compound & symmetry & case & experimental value & method & remark & E$_{vac}$ − E$_{CBM}$ [eV] \\
\hline
orthorhombic tin silicide (SnSi$_{2}$) & Imm2 & (010) slab, hydrogen-terminated film, 6.2 Å thick & - & PBE & - & 3.75 \\
ScY2AlO6 & P-6m2 & (11-20) surface, 5.3 Å film & - & HSEsol & - & 1.56 \\
InGa2As3 & P3m1 & (11-20) surface, 8.2 Å film & - & PBEsol & - & 3.98 \\
monoclinic SnGeSb$_{2}$Te$_{5}$ & Cm & (010) slab, t$_{film}$ = 6.2 Å & - & LDA & - & 3.94 \\
monoclinic indium gallium sulfide (InGaS$_{3}$) & C2/m & (110) slab, t$_{film}$ = 11.0 Å & - & WC & - & 5.33 \\
thortveitite-type indium digermanate & C2/m & (110) slab, t$_{film}$ = 5.3 Å & - & PBE & - & 5.86 \\
CuPt-ordered InAs$_{0.5}$Sb$_{0.5}$ & R3m & (11$\bar{2}$0) slab, t$_{film}$ = 11.1 Å & - & r2SCAN & - & 4.12 \\
galena (lead monosulfide) & Fm$\bar{3}$m & (001) slab, t$_{film}$ = 8.9 Å & PbS (Fm-3m): electron affinity = 4.6 eV (300 K) & HSE06 & - & 3.28 \\
titanium(IV) oxide(B) & - & (100) slab, t$_{film}$ = 17.3 Å & TiO2 (phase not stated): electron affinity = 3.9 eV & revPBE & - & 4.44 \\
tetragonal CrNbO$_{4}$ (chromium orthoniobate) & I$\bar{4}$m2 & (100) slab, t$_{film}$ = 3.9 Å & - & PBEsol & - & 4.62 \\
YAlO$_{3}$ (yttrium monoaluminate) & - & (11$\bar{2}$0)-oriented film, thickness ≈ 8 Å, indices referred to the ordered cell, S substituted for the outermost O & - & PBE & - & 4.25 \\
trigonal ordered HgS$_{0.5}$Se$_{0.5}$ & P3m1 & (11$\bar{2}$0) slab, t$_{film}$ = 6.4 Å & - & PBE & - & 4.37 \\
monoclinic Ga$_{2}$S$_{2}$Se & Cc & (010) slab, t$_{film}$ = 9.8 Å & - & HSE06@PBE & - & 4.15 \\
trigonal ZnSiN$_{2}$ (zinc silicon nitride) & P3m1 & (11$\bar{2}$0) slab, t$_{film}$ = 9.1 Å & - & HSE06@PBE & - & 3.61 \\
Ga2AlPAs2 & Cm & (010) surface, 7.9 Å film & - & PBEsol+D3(BJ) & - & 4.16 \\
WMo2S3Se3 & Cm & sheet, 1 layer & - & PBE+D3(BJ) & doubtful & 3.69 \\
trigonal Mg$_{2}$PCl & P3m1 & (11$\bar{2}$0) slab, t$_{film}$ = 9.9 Å & - & PBE & - & 3.55 \\
Ti2Pt2GeSi & R3m & (11-20) surface, 8.3 Å film & - & LDA & - & 4.42 \\
orthorhombic potassium sodium chloride (KNa$_{2}$Cl$_{3}$) & Immm & (010) slab, t$_{film}$ = 14.8 Å & - & WC & - & 1.02 \\
Sc2Te3 & R-3m & sheet, 1 layer & - & LAK & - & 4.64 \\
HfZrO4 & P21/m & (010) surface, 7.2 Å film & - & PBE0@PBE & - & 1.37 \\
theta-Al2O3 & C2/m & (001) surface, 11.0 Å film & Al2O3 (phase not stated): electron affinity = 1.92 eV & PBE & - & 3.81 \\
layered hexagonal aluminium nitride & - & (0001) slab, t$_{film}$ = 12.6 Å & AlN (wurtzite, P63mc): electron affinity = 1.9 eV (298 K) & LDA & - & 2.30 \\
CdCl2-type nickelous chloride & - & 2D sheet, 2-layer slab & - & LDA & - & 5.89 \\
Rh2O3(II)-type diindium trioxide & - & (010) slab, t$_{film}$ = 8.4 Å & In2O3 (Ia-3): electron affinity = 4.45 eV & PBE & - & 6.01 \\
zinc-blende aluminum monophosphide & - & (110) slab, t$_{film}$ = 3.9 Å & - & PBEsol & - & 3.86 \\
tetragonal hafnium(IV) oxide & - & (100) slab, t$_{film}$ = 8.9 Å & HfO2 (phase not stated): electron affinity = 2.7 eV & rev-vdW-DF2 & - & 2.28 \\
gallium aluminum oxide (GaAlO$_{3}$) & - & (0001)-oriented film, about 9 Å thick, with bismuth in place of the outermost gallium & - & r2SCAN & - & 0.68 \\
orthorhombic HInO$_{2}$ & Pmn2$_{1}$ & (100) slab, t$_{film}$ = 6.6 Å & - & PBE & - & 4.88 \\
monoclinic ordered Sc$_{0.75}$In$_{0.25}$N & P2$_{1}$/m & (010) slab, t$_{film}$ = 8.1 Å & - & PBE & - & 3.03 \\
AgLiCl2 & R-3m & (10-10) surface, 5.4 Å film & - & PBE & - & 3.44 \\
wurtzite copper monochloride & - & (10$\bar{1}$0) slab, t$_{film}$ = 10.0 Å & - & PBE & - & 4.15 \\